formula, system, functional, remark, energy relative to 0.75 perovskite SrTiO3 + 0.25 perovskite SrHfO3 [meV per formula unit]
(110) superlattice composed of the perovskites SrTiO3 and SrHfO3, "3/1 cation-layer stacking, stress-free", r2SCAN+rVV10, not checked against measurements, 66.9